Computed values

r2SCAN+U+rVV10 predicts that KLiMn2O4 (space group Immm) has a magnetization M of 0.00 μ_B/atom.
r2SCAN+rVV10 predicts that TlHg3O2F3 (space group R-3m) has a cell volume per atom of 16.5 Å3/atom.
PBE predicts that BaPt2Be2 (space group I4/mmm) has a density ρ of 9.24 g cm⁻³, an E_coh of 4.69 eV atom⁻¹ and a D(EF) of 0.28 per eV per atom.
r²SCAN predicts that Re6BC3 (space group P-6m2) has a theoretical electronic band gap of 0.00 eV.
PBE gives LaHf3TaO10 (space group Cm) a formation enthalpy of -3.34 eV atom⁻¹.
r2SCAN+rVV10 gives RbHg2Br5 (space group P21/m) a bulk modulus B0 of 16 GPa.
r2SCAN+U gives Li6Mn3O2F8 (space group Pm) a largest local moment of 4.11 μB, a saturation magnetic polarisation Js of 0.00 T and an energetic preference for ferromagnetism over the lowest-lying alternative ordering of -115 meV per magnetic atom.
r²SCAN gives Ba2PbWO6 (space group P21/c) a modulus of elasticity in shear of 33.5 GPa and an elastic modulus of 91 GPa.
r²SCAN predicts that UIrIn (space group P-62m) has a cell volume per atom of 21.4 Å3/atom.
r²SCAN gives CaZn2Ga2 (space group I4/mmm) a density ρ of 5.48 g cm⁻³, a signed distance to the hull of all other phases (positive above) of -15 meV per atom, an E_coh of 2.55 eV atom⁻¹ and a D(EF) of 0.31 per eV per atom.
LDA predicts that BaHgAl (space group Pnma) has a magnetization M of 0.00 μ_B/atom.
HSE06 predicts that K3Au3Bi2 (space group Cmce) has a theoretical direct band gap of 1.29 eV.
r²SCAN predicts that Tl3CrTe3 (space group P63/m) has a formation enthalpy of -0.34 eV atom⁻¹.
PBE gives ErPdGe (space group P-62m) (remark: 4f moments left out) a magnetization M of 0.00 μ_B/atom.
HSE06 predicts that CdHfO3 (space group Pnma) has a magnetization M of 0.00 μ_B/atom.
PBE gives ScVSi (space group P4/nmm) a formation enthalpy of -0.64 eV atom⁻¹.